Formula, Space group, Case, Method, Remark, Result
MoSeS, P-3m1, +2.4% biaxial strain in the (0001) plane, PBE+D3(BJ), -, E_strained − E_unstrained 15.30 meV/atom; average in-plane stress (tensile positive) 5.491 GPa
GeSi5, C2/m, "-4.5% uniaxial strain along [010], other dimensions held", Tersoff (force field), -, E_strained − E_unstrained 22.71 meV/atom; axial stress under uniaxial loading (tensile positive) -7.981 GPa
rock-salt indium(III) nitride, Fm-3m, (001) plane strained biaxially by -2.25%, GFN1-xTB (tight binding), -, E_strained − E_unstrained 14.58 meV/atom; average in-plane stress (tensile positive) -7.974 GPa
Hf1 N3 Ti1 Zr1, P3m1, [0001] axis strained uniaxially by +2%, PET-MAD-S 1.6 (machine-learned potential), -, E_strained − E_unstrained 3.799 meV/atom; axial stress under uniaxial loading (tensile positive) 5.475 GPa
Mo1 Si4 W1, Cmme, (010) plane strained biaxially by -1%, CHGNet 0.3.0 (machine-learned potential), -, E_strained − E_unstrained 1.331 meV/atom; average in-plane stress (tensile positive) -1.788 GPa
Ag1 Ir1 Mo4 Pt2, Pmm2, (001) plane strained biaxially by +1.5%, MACE-MPA-0 (machine-learned potential), -, E_strained − E_unstrained 10.56 meV/atom; average in-plane stress (tensile positive) 7.038 GPa
Hf2 N4 Si1, Fd-3m, (111) plane strained biaxially by +3%, PBEsol, -, E_strained − E_unstrained 28.95 meV/atom; average in-plane stress (tensile positive) 13.35 GPa
Al2 Co1 Ni1, Cmmm, (001) plane strained biaxially by +1%, MEAM (force field), doubtful: it relaxed to a cell whose proportions differ from the given one's by over 8%, E_strained − E_unstrained 1.459 meV/atom; average in-plane stress (tensile positive) 1.835 GPa
Al2 As2 Ga1 P1, P3m1, [0001] axis strained uniaxially by -0.75%, PET-MAD-S 1.6 (machine-learned potential), -, E_strained − E_unstrained 0.550 meV/atom; axial stress under uniaxial loading (tensile positive) -1.032 GPa
RbC8, Fddd, "-2.25% uniaxial strain along [010], other dimensions held", PBE, -, E_strained − E_unstrained 12.86 meV/atom; axial stress under uniaxial loading (tensile positive) -13.62 GPa
O6 Pb1 Sr1 Ti2, I-42m, (110) plane strained biaxially by +2.25%, SevenNet-0 (machine-learned potential), -, E_strained − E_unstrained -2.951 meV/atom; average in-plane stress (tensile positive) 2.082 GPa
Ca1 Cr1 F6 Li1, P-31c, [1-100]–[0001] shear strain: +2.25%, PET-OMat-S+D3(BJ) (machine-learned potential), -, E_strained − E_unstrained 0.934 meV/atom; shear component of the stress tensor 1.066 GPa